Calculated properties

At the HSE06 on r²SCAN geometries level, an O atom (bonded to 2 In and 2 Ga; 3.79 Å from the defect) at interstitial H (charge -1; as a hydroxyl; nearest metals Ga at 2.4 Å, Zn at 2.7 Å, In at 2.7 Å, Ga at 2.9 Å and Ga at 3.0 Å) in amorphous InGaZnO4 (remark: such values missed their lab check; a learned potential made the glass; metals trap two of the electrons, and in HSE06 such forms are almost never as stable as charge +1; includes a lasting rearrangement of the glass) shows a nuclear quadrupole coupling constant C_Q of ¹⁷O of 2.97 MHz.

At the ωB97M-V without VV10//ωB97X-D3(BJ) level, gaseous IrOF2 (name: difluorooxoiridium) (remark: not checked against measurements) shows an average static electronic dipole polarizability of 5.78 Å^3.

According to PBEsol on r²SCAN geometries, an interstitial Ru atom in Mo2N (I4_1/amd, tetragonal) (remark: not checked against measurements; the host's order may not be its lowest; the perfect host can distort, which makes this less sure; a lower, rearranged form of the interstitial may be missing; a lower, disordered structure isn't counted) has a dissolution energy of Ru, referenced to bulk Ru of 5.17 eV.

At the HSE06 level, an interstitial Mo atom in C-type Dy2O3 (remark: a lower state may be missing; less sure for a partly filled d or f shell; the host's gap may be too narrow; this method missed its lab check) shows an ε(3+/2+) − E_v of 2.83 eV, an E_c − ε(3+/2+) of 2.64 eV, an ε(2+/+) − E_v of 3.18 eV, an E_c − ε(2+/+) of 2.29 eV, an ε(+/0) − E_v of 4.25 eV and a donor ionization energy (+/0) of 1.22 eV.

According to LAK, AuGa (Pnma, orthorhombic) (r²SCAN geometry, b < a < c setting) has a Fermi velocity averaged over the Fermi surface of 11.5 ×10⁵ m/s.

At the r²SCAN+rVV10 level, a full inhibitor layer of benzotriazole (bound by benzotriazole → C6H5N3*) on bare W(110) (1.48 nm² cell, 2.0 molecules per nm²) (remark: sensitive to the site) shows a largest gap diameter with the least tightly bound molecule missing of 6.3 angstrom, a projected vdW area of the molecules per unit surface area, overlaps counted once of 0.83, a largest opening diameter of 2.2 angstrom and a mean height of the topmost atoms of the molecules above the surface of 3.4 angstrom.

At the r²SCAN ΔSCF level, a Ga atom (neighbours O at 1.84, 1.86 and 1.89 Å; H at 1.52 Å; nearest metal In at 3.05 Å; 1.52 Å from the defect) at an O vacancy holding one H (charge -1; as H on metal; the missing O was bonded to 2 In and 2 Ga; nearest metals In at 1.5 Å, Zn at 1.7 Å, In at 2.3 Å, Ga at 2.8 Å and Ga at 3.7 Å) in amorphous indium gallium zinc oxide with an atomic ratio of In:Ga:Zn = 4:2:3 (remark: not checked against measurements; a learned potential made the glass; metals trap two of the electrons, and in HSE06 such forms are almost never as stable as charge +1; without the cell's charged background, about 0.2 eV higher per unit of positive charge) shows a core-electron binding energy shift ΔCEBE of Ga 2p from the Ga mean in the defect-free film of -0.08 eV.

At the ωB97X-D3(BJ) level, the gas-phase reaction HCl + SiF(OSiH3)3 → HF + SiCl(OSiH3)3 (second reactant: a molecular model of a fluoride; surface modeled: silica) shows a ΔS_r(T = 298 K, P = 1 bar) of 16.2 J/(mol K) and a ΔZPE of reaction of 2.4 kJ/mol.

At the r2SCAN level, O at the (10-12)[1-210] symmetric tilt grain boundary in hcp Ru (boundary loaded with 1.46 solute atoms per nm²) (remark: this method missed its lab check) shows an impurity segregation energy at its preferred segregation site, relative to its preferred site in bulk ruthenium (negative if bound) of -1.27 eV.

At the TASK level, an O vacancy with added 2 H near the interface of amorphous Al2O3 on amorphous InGaZn4O7 (2.2 Å into the amorphous InGaZn4O7 from interface 1) (remark: one site in one model; the glass itself may hold the carrier; the passivant doesn't stay bonded at the defect; includes a wider rearrangement of the stack; the same calculation in HSE06 missed its lab check) shows a Fermi level above the amorphous InGaZn4O7 VBM at which charge states +4 and +2 have equal formation energy of 0.55 eV.

At the r²SCAN+rVV10 level, initially bare α-Al2O3(0001), after adsorbing 0.7 HBr per nm² (1.37 nm² cell) (remark: from a provisional projection) shows an average H–O ICOHP of added H bonded to 1 O of -9.02 eV and an ICOBI_avg (H–O) for added H with 1 H–O bonds of 0.76.

According to PBE0-D3(BJ)//ωB97X-D3(BJ), the gas-phase reaction H2O + Si(NH2)(OSiH3)3 → NH3 + Si(OH)(OSiH3)3 (second reactant: a molecular model of an amino group on oxide; surface modeled: silicon oxynitride) (remark: not checked against measurements) has a ΔH of reaction at 298 K of -39.9 kJ/mol.

At the PBE0-D3(BJ)//ωB97X-D3(BJ) level, the gas-phase dissociative ionization e⁻ + APTES → CH3CH2OSi(CH2CH2)(OCH2CH3)2 + CH2NH2⁺ + 2 e⁻ (parent molecule: (3-aminopropyl)triethoxysilane) (remark: not checked against measurements) shows a thermodynamic threshold (T = 0 K) of 9.62 eV.

At the r²SCAN + T-matrix and Boltzmann transport level, substitutional P on the Ga site in alpha-Ga2O3 (uncharged defects at 1E20/cm3, mean over crystal directions) (remark: this method missed its lab check) shows a phonon thermal conductivity degradation (T = 300 K) of 13 % and a Δ(1/κ) at 300 K of 9.1 m K/kW.

At the ωB97M-V//ωB97X-D3(BJ) level, the gas-phase silylation MoH2Cp2 + SiH4 → MoH2(SiH3)Cp + CpH (remark: not checked against measurements; the saddle lies below the separated products) shows an enthalpy barrier at 298 K with respect to the free reactants on the triplet potential energy surface of 230.0 kJ/mol.

According to r2SCAN, a single Cl-for-O substitution in an amorphous oxide with cation composition In:Ga:Zn = 1:1:2 (charge +1, as a chloride ion, with Cl bonded to Ga at 2.30 Å, Zn at 2.49 Å, Zn at 2.56 Å, Zn at 2.80 Å) (remark: a learned potential made the glass) has a highest harmonic vibrational frequency of the defect atoms (host fixed) of 262 cm-1 and a Bader charge q_Bader of that Cl of -0.66 e.

At the r²SCAN+rVV10 level, wurtzite Al0.750In0.250N, 180° domain wall, (11-20) wall plane (armchair inversion domain boundary, single random configuration of 240 sites) shows a mean Al bond length inside a domain of 1.908 angstrom, a mean In bond length inside a domain of 2.116 angstrom, a d_mean(Al) at the domain wall of 1.901 angstrom and a d_mean(In) at the domain wall of 2.112 angstrom.

At the r2SCAN level, an O atom (bonded to 3 In; 3.69 Å from the defect) at an O vacancy (charge +2; the missing O was bonded to 4 In; nearest metals In at 2.4 Å, Ga at 2.4 Å, In at 2.6 Å, In at 2.7 Å and In at 2.7 Å) in amorphous In-Ga-Zn oxide (In:Ga:Zn = 3:1:1) (remark: such values missed their lab check; a learned potential made the glass; the structure isn't a minimum in HSE06) shows a nuclear quadrupole coupling constant C_Q of ¹⁷O of 5.65 MHz and a quadrupole asymmetry parameter η of 0.74.

At the r²SCAN on r²SCAN+rVV10 geometries level, interstitial H in the +1 charge state bonded to N at a (10-10) 180° domain wall in wurtzite-phase AlN (inversion boundary IDB* with zigzag structure, defect with q = +1, periodic wall area 93 Å² per defect, wall moved without bending) (remark: not checked against measurements; the defect partly reverses its neighbours; uncorrected for its images' field, which can attract the wall) shows an E_a for the wall step through the defect, easier direction of 2.515 eV, an energy barrier for the domain wall to step through the defect in the harder direction of 3.261 eV, a highest overall energy barrier for domain-wall motion past the defect in the easier direction of 3.667 eV and a highest overall energy barrier for domain-wall motion past the defect in the harder direction of 3.708 eV.

At the ωB97M-V//ωB97X-D3(BJ) level, the gas-phase dissociation SiH(OMe)2⁺ → SiH(OMe)⁺ + OCH3 (remark: not checked against measurements) shows a ΔE_diss(0 K) of 5.33 eV.

At the r²SCAN on r²SCAN+rVV10 geometries level, an O atom (in BCl3HHfO2; bonded to H, B and Hf) of the adsorbed product of the step B-O-H* + HfCl4 → B-O-HfCl3* + HCl (earlier: BCl3 binds at O-H and loses Cl as HCl, then H2O replaces the grafted group's Cl with OH, releasing HCl (twice)) on α-cristobalite SiO2(101) with 4.9 single silanols per nm² (coverage 0.61 per nm²) (remark: the product may have lower forms) shows a ground-state Bader charge of O of -1.44 e, a Bader charge on O in the core-hole state, including the charge of the hole of -0.89 e and a Bader electron gain ΔN of the adsorbate in response to core ionization (overestimates the transferred charge) of 0.12.

According to r²SCAN+rVV10, the reaction Al-O + H2O → Al-OH + H-O of one molecule with one Al-O bond in amorphous MgAl2O4 (at one 1.91 Å bond picked as typical, with the attacked Al bonded to 6 O, and the leaving O to 3 Al and 1 Mg at angles of 91°, 95° and 166° to the bond) (remark: barely checked against measurements; a learned potential made the glass; other bonds change too; probably about 0.2 eV too low, to judge by coupled cluster on molecules; the search is unsure in glasses with a metal; includes the molecule's move from another atom, where it may react more easily) has an activation energy relative to the molecule's lowest-energy state next to the bond of 2.68 eV.

At the RPBE on rescaled r²SCAN geometries level, a free-standing (110) nanofilm (thickness 0.63 nm) of RuAl (Pm-3m, cubic) (d = 3 ML, current parallel to [1-10], T = 300 K) (remark: not checked against measurements) shows a ballistic conductance normalised to width of 7.24 G₀/nm, a ballistic conductance normalised to cross-sectional area of 0.875 ×10¹⁵ S/m², a ballistic G/A as a fraction of the bulk value of 0.659 and a conductivity ratio σ/σ_bulk assuming equal, constant relaxation times of 0.506.

At the PBE0-D3(BJ)/SMD//B3LYP-D4 with 12 explicit outer waters level, [Sb(C3H2O4)(OH)(H2O)2] = [Sb(C3H2O4)(OH)2(H2O)]⁻ + H⁺ in aqueous solution (ligand, in any protonation state: malonate) (remark: the same calculation in ωB97M-V/SMD missed its lab check; the method's mean absolute error on like measurements is 2.2 log units) shows a −log K_a at 25 °C of 5.6.